## ordered Cd0.5Zn0.5S0.75Se0.25 (P3m1), (0001) in-plane biaxial strain of +3%
WC results
theoretical minimum direct band gap: 1.076 eV